Simulation summary

According to PBE+D3(BJ), a 2D form of rhombohedral Mn₃CrO₈ (R3̄m) (1 ML) has a N(E) within ~0.2 eV of EF of 0.331 states/eV per atom, a spin polarization P close to the Fermi level of 100 % and a maximum local spin moment of 2.842 μ_B.

At the PBEsol level, hexagonal Cs₂GeCS (P6̄m2) (remark: doubtful) shows a N(E) within ~0.2 eV of EF of 0.590 states/eV per atom.

According to PBE, a 2D form of monoclinic NbCrS₄ (Cm) (1 ML) has a N(E) within ~0.2 eV of EF of 0.352 states/eV per atom, a spin polarization P close to the Fermi level of -84.18 % and a maximum local spin moment of 1.053 μ_B.

At the PBE level, the (010) surface of HfTiN (Cmmm) (11.3 Å film) shows a N(E) within ~0.2 eV of EF of 0.848 states/eV per atom.

At the r2SCAN level, the (010) surface of Pt2GeSi (Pmc21) (12.0 Å film) (remark: doubtful) shows a N(E) within ~0.2 eV of EF of 0.397 states/eV per atom.

At the LDA (VWN) level, the (10-10) surface of hcp Sr (P63/mmc) (14.5 Å film) shows a N(E) within ~0.2 eV of EF of 1.343 states/eV per atom.

At the r2SCAN+rVV10 level, a (100)-oriented orthorhombic Ni₂Y₂Ge surface (Immm) (8.2-Å-thick slab) shows a N(E) within ~0.2 eV of EF of 0.680 states/eV per atom.

At the r2SCAN+D3(BJ) level, MoReS3Se (Pm) shows a N(E) within ~0.2 eV of EF of 0.496 states/eV per atom.

At the PBEsol level, a (001)-oriented monoclinic Ti₃Zr₂N₅ surface (C2/m) (14.6-Å-thick slab) shows a N(E) within ~0.2 eV of EF of 0.445 states/eV per atom.

At the PBEsol level, a (112̄0)-oriented hexagonal WTiN₂ surface (P6̄m2) (7.1-Å-thick slab) shows a N(E) within ~0.2 eV of EF of 0.677 states/eV per atom.

According to PBE, a (110) slab of AlBeB (~9 Å thick) has a N(E) within ~0.2 eV of EF of 0.111 states/eV per atom.

At the PBEsol level, rhombohedral Hf₂CN (R3̄m) shows a N(E) within ~0.2 eV of EF of 0.212 states/eV per atom and an average vF of 9.549 10⁵ m/s.

According to PBE, the (110) surface of TaRuNiAl (P4mm) (8.6 Å film) has a N(E) within ~0.2 eV of EF of 0.757 states/eV per atom.

According to r2SCAN, a 2D form of trigonal vanadium(IV) selenide (VSe₂) (P3̄m1) (N = 2 layers) has a N(E) within ~0.2 eV of EF of 0.434 states/eV per atom, a spin polarization P close to the Fermi level of 45.06 % and a maximum local spin moment of 1.188 μ_B.

At the LDA level, a 2D form of rhombohedral Ni₂STe (R3m) (N = 2 layers) shows a N(E) within ~0.2 eV of EF of 0.635 states/eV per atom.

According to PBEsol, a (001) slab of Ni₂V (~8 Å thick) has a N(E) within ~0.2 eV of EF of 1.424 states/eV per atom.

At the PBEsol level, the (001) surface of B20 PtAl (P213) (9.7 Å film) shows a N(E) within ~0.2 eV of EF of 0.326 states/eV per atom.

According to r2SCAN, the (11-20) surface of MnSb (P63/mmc) (6.0 Å film) has a N(E) within ~0.2 eV of EF of 0.414 states/eV per atom, a spin polarization P close to the Fermi level of 12.15 % and a maximum local spin moment of 3.826 μ_B.

At the r2SCAN level, a (110)-oriented tetragonal TaTiC₂ surface (P4/mmm) (6.6-Å-thick slab) shows a N(E) within ~0.2 eV of EF of 0.284 states/eV per atom.

According to PBEsol, a (101̄0) slab of zinc metal (Zn) (~11 Å thick) has a N(E) within ~0.2 eV of EF of 0.279 states/eV per atom.

According to PBEsol, a (010)-oriented orthorhombic Hf₄CN surface (Cmmm) (11.3-Å-thick slab) has a N(E) within ~0.2 eV of EF of 0.712 states/eV per atom.

At the r2SCAN+rVV10 level, a 2D form of monoclinic MoSn₂Ti₂Se₁₀ (C2) (1 ML) shows a N(E) within ~0.2 eV of EF of 0.433 states/eV per atom.

At the revPBE level, a (110)-oriented B2 cobalt monoaluminide surface (6.0-Å-thick slab) shows a N(E) within ~0.2 eV of EF of 0.836 states/eV per atom.

At the PBEsol level, a (001)-oriented rock-salt yttrium monoarsenide surface (8.7-Å-thick slab) shows a N(E) within ~0.2 eV of EF of 0.093 states/eV per atom.

At the PBEsol level, the (10-10) surface of CdAl (R-3m) (4.3 Å film) (remark: doubtful) shows a N(E) within ~0.2 eV of EF of 0.457 states/eV per atom.

According to optB88-vdW, a sheet of GeSe2 (P-3m1) (4 layers) has a N(E) within ~0.2 eV of EF of 0.304 states/eV per atom.

According to r2SCAN, alpha-ZrSi (Pnma) has a N(E) within ~0.2 eV of EF of 0.239 states/eV per atom.

According to r2SCAN, trigonal Bi₂In₂Eu (P3̄m1) (remark: doubtful) has a N(E) within ~0.2 eV of EF of 0.357 states/eV per atom and a spin polarization P close to the Fermi level of 24.90 %.

At the RPBE level, a (112̄0)-oriented hexagonal AgCo surface (P6̄m2) (4.1-Å-thick slab) shows a N(E) within ~0.2 eV of EF of 0.942 states/eV per atom, a spin polarization P close to the Fermi level of -64.10 % and a maximum local spin moment of 1.946 μ_B.

At the LDA level, a (100)-oriented monoclinic Mo₅W surface (P2/m) (5.4-Å-thick slab) shows a N(E) within ~0.2 eV of EF of 1.234 states/eV per atom.

According to PBEsol, a (112̄0)-oriented surface of rhombohedral zinc tin antimonide (ZnSnSb₂) (R3m) (6.7-Å-thick slab) has a N(E) within ~0.2 eV of EF of 0.484 states/eV per atom.

At the r2SCAN level, a (001) slab of Sn₄Au (about 10 Å thick, with antimony in place of the outermost tin) shows a N(E) within ~0.2 eV of EF of 0.357 states/eV per atom.